Calculated properties

C1 Mo2 N2 Nb1 (P3m1, trigonal), point defect F(C), 1 in 4 by PBE -> electronic density of states near the Fermi level (within about 0.4 eV) 0.430 states/eV per atom